Calculated properties

| Formula | Space group | System | Functional | Result |
|---|---|---|---|---|
| Ta4CuTe4Se4 | I-4m2 | neutral B interstitial, 26-atom cell, from the pure elements | DFT-PBEsol | defect formation energy 1.37 eV |
| tetragonal Mo5Ta4W | P4/mmm, no. 123 | - | DFT-PBEsol | elastic constant C33 443.0 GPa; elastic constant C44 84.62 GPa; Poisson's ratio (Hill average) 0.320; longitudinal speed of sound in a polycrystal 5.286 km/s; transverse speed of sound in a polycrystal 2.718 km/s; elastic Debye temperature 358.4 K |